First-principles data

crystal	space group	case	functional	result
ZnMg4O5	Immm, orthorhombic	-2% (010) biaxial strain	PET-OMat-S (machine-learned potential)	volume 10 Å³/atom
Cu4TiSc3	P4/mmm, tetragonal	-	MACE-MPA-0 (machine-learned potential)	lowest optical phonon at the zone centre (negative if imaginary) 70.06 cm⁻¹
CuAg2Pt3	P-3m1, trigonal	-	LDA	density of states within about 0.2 eV of the Fermi level 0.433 states/eV per atom
CdBaPH	P63mc, hexagonal	keeping the BaCaPH lattice	HSE	calculated band gap 1.2 eV
Ga2Cu2Zr	I4/mmm, tetragonal	-	WC	density of states within about 0.2 eV of the Fermi level 0.433 states/eV per atom
CoZrGe2Si2	R3m, rhombohedral	-	r2SCAN+rVV10	density of states within about 0.2 eV of the Fermi level 0.259 states/eV per atom
InCuSn2	P4/mmm, tetragonal	-	MACE-MPA-0 (machine-learned potential)	volume 23 Å³/atom
Fe2Co3Ni	C2/m	-	GGA-PBEsol	density of states within about 0.2 eV of the Fermi level 0.891 states/eV per atom; spin polarisation near the Fermi level -58.98 %; shear modulus (Hill average) 93.01 GPa; Young's modulus (Hill average) 245.1 GPa; largest spin moment on one atom 2.590 μB; Poisson's ratio (Hill average) 0.318